Calculated properties

the gas-phase dissociative electron attachment e⁻ + Si(OEt)2 → Si(OEt) + OEt⁻ was studied in B2GP-PLYP-D3(BJ)//ωB97X-D3(BJ) (remark: not checked against measurements), where its 0 K thermochemical limit for the reaction equals 3.14 eV.
Sc-doped polar orthorhombic (Pca2_1) Hf0.5Zr0.5O2 with Sc on 6.25% of cation sites, compensating vacancies on 1.56% and uncompensated vacancies on 3.12% of the O sites (fully relaxed, single Hf15Zr15Sc2O61 SQS) was studied in r²SCAN+rVV10, where its Z*(Sc), mean equals 4.04 e, its Z*(Hf), mean equals 5.18 e, its Z*(Zr), mean equals 5.15 e and its Z*(O), mean equals -2.67 e.
Within transition-state theory with Eckart tunneling on ωB97M-V//ωB97X-D3(BJ), the gas-phase silylation HfI4 + Si2H6 → Hf(SiH3)I3 + SiH3I (remark: not checked against measurements) is found to have a log10 P_rxn (per collision, T = 100 °C, high-pressure limit) of -24.7, a log10 P_rxn (per collision, T = 200 °C, high-pressure limit) of -20.5, a log10 P_rxn (per collision, T = 300 °C, high-pressure limit) of -17.8 and a log10 P_rxn (per collision, T = 400 °C, high-pressure limit) of -15.9.
An O atom (bonded to 3 In and 1 Zn; 2.64 Å from the defect) at interstitial H (charge -1; as H on metal; nearest metals In at 1.8 Å, Zn at 2.1 Å, In at 2.8 Å, Ga at 3.1 Å and Zn at 3.3 Å) in InGaZnO4 quenched into the amorphous state at 270 K ps⁻¹ was studied in r²SCAN (remark: not checked against measurements; a learned potential made the glass; usually not the lowest form at this charge; includes a lasting rearrangement of the glass; without the cell's charged background, about 0.2 eV higher per unit of positive charge; with the core hole its sign may differ), where its initial-state O 1s binding energy relative to the average for oxygen in the defect-free film equals -0.40 eV and its O 1s binding energy shift without final-state effects, relative to the same atom in the absence of the defect equals -0.20 eV.
The reaction Ga(CH3)3(g) → Ga(CH3)2* + CH3* (dissociative adsorption; Ga(CH3)2 goes to the N atom and CH3 to the Al atom) at two bonded surface atoms (bare Al and bare N) on unpassivated clean AlN(10-10) surface (surface cell area 1.23 nm²) was studied in HSE06-D3(BJ)//r²SCAN+rVV10 (remark: not checked against measurements), where its reaction energy relative to the separated reactants equals -2.72 eV.
the aqueous cleavage of the Si-O bond of Si(OH)2-O in the ring Si(OH)2O(Si(OH)2O) (a cluster model of strained SiO2) by acid hydrolysis with H3O⁺ (associative pathway, 3 additional explicit waters, etchant concentration 1 mol/L) was studied in ωB97M-V/SMD//B3LYP-D4 (remark: this method missed its lab check; the vibrations don't confirm a saddle; probably too high, as the hydronium must stay beside the bond), where its G_rel of the second TS (Si–O bond rupture with 2 H transfers, 25 °C, isolated reactants = 0) equals 44.8 kJ mol⁻¹.
the reaction SiCl3N(C(CH3)(NCH3))(CH3)* → SiCl2N(C(CH3)(NCH3))(CH3)* + Cl* on Si-terminated IrSi(011) (axes b < a < c) was studied in harmonic transition-state theory on rev-vdW-DF2 (remark: this method missed its lab check on barriers; DFT didn't follow the whole path), where its log₁₀(k_−1/s⁻¹), reverse step, per site with θ = 1 for each reacting adsorbate, T = 300 °C equals -9.2 and its log10 γ at 300 °C, γ = reaction probability per gas-surface collision equals 0.0.
Within rev-vdW-DF2, the Al(C2H5)(acetylacetonato) adsorbate on Al/Ni-terminated NiAl(110) (acac: acetylacetonate) is found to have a net Bader charge of the adsorbate of 0.52 e, a Δφ on adsorption at 1.64 nm² per adsorbate of -0.59 eV and a maximum harmonic vibrational wavenumber of the adsorbate of 3117 cm^-1.
A Ga atom (neighbours O at 1.81, 1.83, 1.90 and 1.90 Å; nearest metal Ga at 3.02 Å; 4.14 Å from the defect) at interstitial H (charge 0; as H on metal; nearest metals Ga at 1.8 Å, Ga at 1.9 Å, Ga at 2.4 Å, Ga at 2.9 Å and Ga at 3.0 Å) in Ga2O3 (amorphous) was studied in HSE06 on r²SCAN geometries (remark: a learned potential made the glass; the structure isn't a minimum in HSE06; this method's Ga and In couplings were 30 to 70% too small in two measured radicals; the isotropic part lacks core polarization; this form is never the stable one in HSE06), where its isotropic hyperfine parameter for ⁶⁹Ga equals 24.5 MHz, its principal ⁶⁹Ga hyperfine coupling constant of smallest magnitude equals 21.5 MHz, its principal value of A(⁶⁹Ga) with the second-largest magnitude equals 21.8 MHz and its ⁶⁹Ga hyperfine tensor eigenvalue of greatest magnitude equals 30.1 MHz.
The reaction S-S + HF → S-F + H-S of one molecule with one S-S bond in amorphous phase of GeS2 (via the lowest-energy TS located among the bonds studied) was studied in r²SCAN+rVV10 (remark: barely checked against measurements; a learned potential made the glass; probably about 0.2 eV too low, to judge by coupled cluster on molecules), where its barrier to reaction from the molecule's energetically most favourable state beside the bond equals 2.17 eV.
Within r²SCAN, an O atom (neighbours Ga at 1.83 Å (which has 4 O), Ga at 1.97 Å (5 O), In at 2.11 Å (4 O); 5.81 Å from the defect) at an O vacancy holding one H (charge 0; as H on metal; the missing O was bonded to 3 Ga; nearest metals Ga at 1.8 Å, Ga at 1.8 Å, Ga at 2.4 Å, Ga at 3.4 Å and Ga at 3.5 Å) in amorphous In-Ga oxide (In:Ga = 1:5) (remark: not checked against measurements; a learned potential made the glass; this form is never the stable one in HSE06) is found to have an A_iso(¹⁷O) of -52.1 MHz, an oxygen-17 principal hyperfine parameter A of smallest magnitude of -38.3 MHz, a principal ¹⁷O HFCC (middle in magnitude) of -38.7 MHz and a ¹⁷O hyperfine coupling Azz (largest-magnitude principal value) of -79.2 MHz.
an isolated system of one neutral selenium atom and one neutral tantalum atom (lowest state found, φ defined by V(r) = (Z_1Z_2e²/4πε_0r)φ(r)) was studied in scalar-relativistic r²SCAN (remark: not checked against measurements; lacks spin-orbit coupling, which matters here), where its screening function at r = 1 Å equals 0.00539, its screening function at r = 1.1 Å equals 0.00377, its screening function at r = 1.2 Å equals 0.00265, its screening function at r = 1.3 Å equals 0.00182, its screening function at r = 1.4 Å equals 0.00121 and its screening function at r = 1.5 Å equals 0.000757.
Within transition-state theory on r²SCAN+rVV10, an individual Mo atom on the (100) surface of Pt (remark: this method missed its lab check on barriers; the adatom is metastable, as it's lower once it enters or rearranges the surface; the prefactor is assumed, and may be tenfold off) is found to have an atomic exchange rate per path, adatom with surface atom, at 25 °C of 1.5e+09 s⁻¹, an atomic exchange rate per path, adatom with surface atom, at 100 °C of 7.8e+09 s⁻¹, an atomic exchange rate per path, adatom with surface atom, at 250 °C of 5e+10 s⁻¹ and an atomic exchange rate per path, adatom with surface atom, at 400 °C of 1.4e+11 s⁻¹.
The 16 O atoms (those within 4 Å of the defect) at an O vacancy holding one H (charge -1; as H on metal; the missing O was bonded to 1 In, 1 Ga and 1 Zn; nearest metals Zn at 1.5 Å, Ga at 1.6 Å, In at 2.4 Å, Ga at 3.1 Å and Zn at 3.3 Å) in amorphous In-Ga-Zn oxide (In:Ga:Zn = 1:3:2) was studied in r²SCAN (remark: not checked against measurements; a learned potential made the glass; the structure isn't a minimum in HSE06; metals trap two of the electrons, and in HSE06 such forms are almost never as stable as charge +1; without the cell's charged background, about 0.2 eV higher per unit of positive charge), where its mean O 1s ΔBE (initial state, same atoms, defective minus defect-free) equals -0.07 eV.
Within PBE0-D3(BJ)/SMD//B3LYP-D4, the aqueous cleavage of the Ga-O bond of Ga(OH)2(H2O)-OGa(OH)2(H2O) (a cluster model of Ga2O3) by HO2⁻ (keeping its O-O bond) (3 further explicit waters, etchant at 1 mol/L, a path on which the metal first binds the new group) (remark: this method missed its lab check; the metal has fewer neighbors than in many solids, so may react far more easily than its film; the metal may hold too few waters; ωB97M-V's barriers on metals are below measured ones; forms with a further bridge, which can be much lower, were left out) is found to have a free energy of activation ΔG_act (25 °C, max. rise from reactants or any prior minimum) of 47.7 kJ mol⁻¹ and a log10 of the Eyring rate constant per bond (s⁻¹) at 25 °C and 1 M etchant of 4.4.
A Zn atom (bonded to 5 O; to 3 O without the defect; 3.49 Å from the defect) at interstitial H (charge -1; as H on metal; nearest metals Zn at 1.7 Å, Zn at 1.7 Å, In at 2.6 Å, Zn at 2.8 Å and Zn at 3.0 Å) in amorphous indium zinc oxide with an atomic In:Zn ratio of 1:3 was studied in r²SCAN (remark: such values missed their lab check; a learned potential made the glass; usually not the lowest form at this charge; includes a lasting rearrangement of the glass), where its ⁶⁷Zn NMR quadrupolar coupling parameter C_Q equals 15.2 MHz and its ηQ equals 0.87.
Within HSE06, cation-deficient wurtzite AlN with 2.08% of cation sites vacant to compensate Zr on 6.25% of cation sites (fully relaxed, single Al44Zr3N48 SQS) is found to have a vL along c at constant D of 10.16 km s⁻¹.
Within harmonic transition-state theory on optB88-vdW//rev-vdW-DF2, the reaction Ru(C2H5)Cp(CO)2* → Ru(C2H5)Cp(CO)* + CO* on Ru(0001) precovered with 7.5 H per nm² (1.59 nm² surface supercell) (remark: the same calculation in rev-vdW-DF2 missed its lab check on clean surfaces' barriers; may be too fast, as any rise to the separated fragments isn't counted) is found to have a log10 k_fwd (s⁻¹) at 200 °C of 13.0, a log10 k_fwd (s⁻¹) at 300 °C of 13.1, a log10 k_fwd (s⁻¹) at 400 °C of 13.1 and a log10(reaction probability per collision from the gas) at 300 °C, site blocking by the layer ignored of 0.0.
Within HISS, interstitial H in amorphous In-Ga-Zn oxide (In:Ga:Zn = 3:1:1) (168-atom sample no. 2) (remark: a learned potential made the glass; not checked against measurements) is found to have a (+1/-1) CTL below the CBM (minimum-energy site for each charge, hydridic H only at -1) of -0.65 eV and an energy of the conduction band minimum relative to the (+1/-1) transition level, between each charge state's most favourable site of -0.65 eV.
Within CCSD(T)//ωB97X-D3(BJ), the gas-phase reaction HF + SiH(OSiH3)3 → H2 + SiF(OSiH3)3 (second reactant: a molecular model of a hydride; surface modeled: silica) (remark: not checked against measurements) is found to have an activation enthalpy at 298 K relative to the separated reactants on the singlet surface of 122.3 kJ mol⁻¹.
Cu diffusion via vacancies in tetragonal WSi2 [I4/mmm, tetragonal] (substitutional on the W site, paired with V_W) was studied in optB86b-vdW on r²SCAN geometries (remark: not checked against measurements; an upper bound; activation energies built on it missed their lab check), where its migration barrier within the (001) plane equals 6.55 eV, its upper-bound activation energy for migration in three dimensions equals 7.03 eV and its E_saddle,max (solute hops) − E_min (solute–vacancy pair) equals 2.20 eV.
P on Ga's site in zinc-blende GaAs [F-43m] (in its lowest form at each charge) was studied in DD-r²SCAN, where its diagonal component of the isotropic elastic dipole tensor, P11 = P22 = P33 (charge state +1, EF at VBM, positive for lattice expansion) equals 1.5 eV.
splitting of chemisorbed CH3CCH into adsorbed CH3CC and a hydrogen adatom on Al-terminated θ-CuAl2(001) was studied in harmonic transition-state theory on optB88-vdW//rev-vdW-DF2 (remark: the same calculation in rev-vdW-DF2 missed its lab check on barriers), where its log10 k_fwd (s⁻¹) at 200 °C equals -1.3, its log10 k_fwd (s⁻¹) at 300 °C equals 1.3, its log10 k_fwd (s⁻¹) at 400 °C equals 3.2 and its log10 γ at 300 °C, γ = reaction probability per gas-surface collision equals 0.0.
Within HSE06, substitutional La on the Ca site in cubic CaF2 [Fm-3m, cubic] (minimum-energy configuration at every charge state) (remark: not checked against measurements) is found to have a ΔEf (q = +1, EF = E_VBM) at a hydrostatic volume change ΔV/V0 = -1.5% of 80 meV, a ΔEf (q = +1, EF = E_VBM) at a hydrostatic volume change ΔV/V0 = +1.5% of -76 meV, a ΔEf at -2% biaxial strain in the (001) plane, lowest-energy defect orientation, q = +1, EF = E_VBM of 226 meV, a ΔEf at +2% biaxial strain in the (001) plane, lowest-energy defect orientation, q = +1, EF = E_VBM of -31 meV, an E_form(ε = -1%) − E_form(ε = 0), uniaxial σ ∥ [110], q = +1, EF = EV, lowest-energy orientation of 28 meV and an E_form(ε = +1%) − E_form(ε = 0), uniaxial σ ∥ [110], q = +1, EF = EV, lowest-energy orientation of -5 meV.